Simulation summary

crystal & symmetry & system & method & remark & result & measured \\
\hline
Hf2O6SnSr & P4/mmm & - & PBEsol & - & shear modulus (Hill average) 94.28 GPa; Young's modulus (Hill average) 240.6 GPa; elastic constant C11 363.1 GPa; elastic constant C12 87.16 GPa; elastic constant C13 85.26 GPa & - \\
Cd3HgTe6Zn2 & Cm & - & PET-OMAD-S (machine-learned potential) & - & shear modulus (Hill average) 15.35 GPa; Young's modulus (Hill average) 41.10 GPa; Poisson's ratio (Hill average) 0.339; longitudinal speed of sound in a polycrystal 3.193 km/s; transverse speed of sound in a polycrystal 1.577 km/s; elastic Debye temperature 165.7 K & - \\
AlIn2P2Sb & Imm2 & - & PET-MAD-S 1.6 (machine-learned potential) & - & shear modulus (Hill average) 28.60 GPa; Young's modulus (Hill average) 73.97 GPa; Poisson's ratio (Hill average) 0.293; Vickers hardness (empirical estimate) 4.318 GPa; longitudinal speed of sound in a polycrystal 4.631 km/s; transverse speed of sound in a polycrystal 2.505 km/s & - \\
MnCoNi6 & P4/mmm & - & MACE-MPA-0 (machine-learned potential) & - & shear modulus (Hill average) 100.3 GPa; Young's modulus (Hill average) 256.7 GPa; elastic constant C11 285.4 GPa; elastic constant C12 152.9 GPa; elastic constant C13 147.4 GPa; elastic constant C33 284.2 GPa & - \\
Al2In4N5P & P3m1 & - & MACE-MPA-0 (machine-learned potential) & - & shear modulus (Hill average) 46.62 GPa; Young's modulus (Hill average) 122.9 GPa; elastic constant C11 172.3 GPa; elastic constant C12 79.82 GPa; elastic constant C13 76.85 GPa; elastic constant C33 203.9 GPa & - \\
BaBr2 & Fm-3m & on the lattice of BaCl2 & PBEsol & - & shear modulus (Hill average) 12.46 GPa; Young's modulus (Hill average) 34.69 GPa; elastic constant C11 79.52 GPa; elastic constant C12 40.48 GPa; elastic constant C44 9.15 GPa & - \\
CoNi2W & Pmmm & - & SevenNet-0 (machine-learned potential) & not the ground state & shear modulus (Hill average) 77.62 GPa; Young's modulus (Hill average) 212.2 GPa; highest zone-centre vibration of the computed cell 267.4 cm⁻¹ & - \\
C2Co3Fe3Mg2 & P-4m2 & - & MACE-MPA-0 (machine-learned potential) & - & shear modulus (Hill average) 82.38 GPa; Young's modulus (Hill average) 212.1 GPa; elastic constant C11 295.8 GPa; elastic constant C12 97.94 GPa; elastic constant C13 102.4 GPa; elastic constant C33 296.0 GPa & - \\
AsTa & I4_1md & on the lattice of MoAs & SevenNet-0 (machine-learned potential) & - & shear modulus (Hill average) 53.13 GPa; Young's modulus (Hill average) 147.4 GPa; elastic constant C11 316.9 GPa; elastic constant C12 219.2 GPa; elastic constant C13 179.1 GPa; elastic constant C33 231.2 GPa & - \\
CoAg2Cu5 & P3m1 & - & PET-OMat-S (machine-learned potential) & - & shear modulus (Hill average) 40.79 GPa; Young's modulus (Hill average) 110.5 GPa; elastic constant C11 190.7 GPa; elastic constant C12 114.2 GPa; elastic constant C13 82.50 GPa; elastic constant C33 205.2 GPa & - \\
F6HfNi & Fm-3m & - & PBE+U & - & shear modulus (Hill average) 33.37 GPa; Young's modulus (Hill average) 87.83 GPa; elastic constant C11 189.7 GPa; elastic constant C12 24.49 GPa; elastic constant C44 16.25 GPa; largest spin moment on one atom 1.823 μB & - \\
CdI2-type Se2Sn & - & - & MACE-MPA-0+D3(BJ) (machine-learned potential) & - & shear modulus (Hill average) 15.97 GPa; Young's modulus (Hill average) 40.07 GPa; elastic constant C11 91.61 GPa; elastic constant C12 31.31 GPa; elastic constant C13 8.52 GPa; elastic constant C33 24.16 GPa & - \\
PtPdSi2 & P21/m & - & PET-OMat-S (machine-learned potential) & - & shear modulus (Hill average) 65.04 GPa; Young's modulus (Hill average) 171.5 GPa & - \\
ordered AlP0.25As0.75 & Amm2 & - & PET-MAD-S 1.6 (machine-learned potential) & - & shear modulus (Hill average) 41.83 GPa; Young's modulus (Hill average) 104.7 GPa; Poisson's ratio (Hill average) 0.252; Vickers hardness (empirical estimate) 6.317 GPa; longitudinal speed of sound in a polycrystal 6.105 km/s; transverse speed of sound in a polycrystal 3.517 km/s & - \\
PdNi3Si4 & Pm & - & PET-OMat-S (machine-learned potential) & - & shear modulus (Hill average) 61.43 GPa; Young's modulus (Hill average) 163.1 GPa & - \\
zinc-blende CdTe & F-43m & - & PBEsol & - & shear modulus (Hill average) 14.09 GPa; Young's modulus (Hill average) 37.99 GPa; elastic constant C11 53.09 GPa; elastic constant C12 36.02 GPa; elastic constant C44 19.71 GPa & shear modulus 14.2 GPa, Young's modulus 37 GPa (zincblende), C11 53.5 GPa (300 K), C12 36.81 GPa (zincblende, 298 K), C44 19.6 GPa (zincblende, 77 K) \\
ordered Cd0.75Zn0.25S0.75Se0.25 & Pm & - & PET-MAD-S 1.6 (machine-learned potential) & - & shear modulus (Hill average) 17.99 GPa; Young's modulus (Hill average) 49.11 GPa; Poisson's ratio (Hill average) 0.365; longitudinal speed of sound in a polycrystal 4.169 km/s; transverse speed of sound in a polycrystal 1.922 km/s; elastic Debye temperature 221.6 K & - \\
GaLuO3 & C2/m & - & SevenNet-0+D3(BJ) (machine-learned potential) & - & shear modulus (Hill average) 53.55 GPa; Young's modulus (Hill average) 141.8 GPa; Poisson's ratio (Hill average) 0.324; longitudinal speed of sound in a polycrystal 5.224 km/s; transverse speed of sound in a polycrystal 2.668 km/s; elastic Debye temperature 379.2 K & - \\
half-Heusler FeTeTi & - & - & MACE-MPA-0 (machine-learned potential) & - & shear modulus (Hill average) 58.24 GPa; Young's modulus (Hill average) 158.2 GPa; elastic constant C11 283.0 GPa; elastic constant C12 137.9 GPa; elastic constant C44 50.27 GPa; Poisson's ratio (Hill average) 0.358 & - \\
Al2Co8NbTi & P3m1 & - & SevenNet-l3i5 (machine-learned potential) & - & shear modulus (Hill average) 54.91 GPa; Young's modulus (Hill average) 149.9 GPa; elastic constant C11 294.2 GPa; elastic constant C12 151.4 GPa; elastic constant C13 128.6 GPa; elastic constant C33 270.7 GPa & - \\
C3Ge2Si3Sn2 & R3m & - & MACE-MPA-0 (machine-learned potential) & - & shear modulus (Hill average) 19.30 GPa; Young's modulus (Hill average) 53.32 GPa; elastic constant C11 131.1 GPa; elastic constant C12 51.49 GPa; elastic constant C13 52.91 GPa; elastic constant C33 101.5 GPa & - \\
AlAs4Ga4N & R3m & - & GFN1-xTB (tight binding) & - & shear modulus (Hill average) 27.85 GPa; Young's modulus (Hill average) 72.97 GPa; elastic constant C11 106.3 GPa; elastic constant C12 49.34 GPa; elastic constant C13 37.10 GPa; elastic constant C33 116.2 GPa & - \\
CuCo7 & P4/mmm & - & EAM (force field) & - & shear modulus (Hill average) 60.72 GPa; Young's modulus (Hill average) 162.5 GPa; elastic constant C11 277.6 GPa; elastic constant C12 78.27 GPa; elastic constant C13 146.7 GPa; elastic constant C33 204.9 GPa & - \\
AsBa2O6Ta & P4/mmm & - & MACE-MPA-0 (machine-learned potential) & - & shear modulus (Hill average) 65.03 GPa; Young's modulus (Hill average) 164.6 GPa; elastic constant C11 236.8 GPa; elastic constant C12 74.30 GPa; elastic constant C13 76.71 GPa; elastic constant C33 148.1 GPa & - \\
Hf2O8SiTi & I-4m2 & - & PBEsol & - & shear modulus (Hill average) 78.83 GPa; Young's modulus (Hill average) 211.0 GPa; elastic constant C11 381.1 GPa; elastic constant C12 93.10 GPa; elastic constant C13 145.2 GPa & - \\
Nowotny–Juza LiPZn & - & - & LDA & - & shear modulus (Hill average) 59.07 GPa; Young's modulus (Hill average) 141.0 GPa; elastic constant C11 144.6 GPa; elastic constant C12 42.57 GPa; elastic constant C44 65.14 GPa & - \\
Mg14SiPb & Amm2 & - & SevenNet-l3i5 (machine-learned potential) & - & shear modulus (Hill average) 9.14 GPa; Young's modulus (Hill average) 25.33 GPa; Poisson's ratio (Hill average) 0.385; longitudinal speed of sound in a polycrystal 4.316 km/s; transverse speed of sound in a polycrystal 1.865 km/s; elastic Debye temperature 221.5 K & - \\
N2ScY & P4/mmm & - & PBE & - & shear modulus (Hill average) 132.7 GPa; Young's modulus (Hill average) 317.2 GPa; elastic constant C11 351.4 GPa; elastic constant C12 78.14 GPa; elastic constant C13 89.55 GPa; elastic constant C33 346.4 GPa & - \\
ZnPbPSb & Pmm2 & - & PET-OMat-S (machine-learned potential) & - & shear modulus (Hill average) 20.26 GPa; Young's modulus (Hill average) 52.85 GPa; Poisson's ratio (Hill average) 0.304; longitudinal speed of sound in a polycrystal 3.452 km/s; transverse speed of sound in a polycrystal 1.831 km/s; elastic Debye temperature 197.8 K & - \\
Al5Cu3Ni2 & P4/mmm & - & SevenNet-l3i5 (machine-learned potential) & doubtful: it relaxed to a cell whose proportions differ from the given one's by over 8% & shear modulus (Hill average) 31.58 GPa; Young's modulus (Hill average) 88.01 GPa; elastic constant C11 178.1 GPa; elastic constant C12 125.4 GPa; elastic constant C13 127.0 GPa; elastic constant C33 140.8 GPa & - \\
Ga6N8SiZn & P-42m & - & GFN1-xTB (tight binding) & - & shear modulus (Hill average) 50.07 GPa; Young's modulus (Hill average) 127.8 GPa; elastic constant C11 143.1 GPa; elastic constant C12 72.13 GPa; elastic constant C13 70.74 GPa; elastic constant C33 145.3 GPa & - \\
ordered GeS0.5Se0.5 & P4/mmm & - & r2SCAN & - & shear modulus (Hill average) 51.23 GPa; Young's modulus (Hill average) 121.6 GPa; elastic constant C11 129.5 GPa; elastic constant C12 56.82 GPa; elastic constant C13 7.90 GPa; elastic constant C33 178.9 GPa & - \\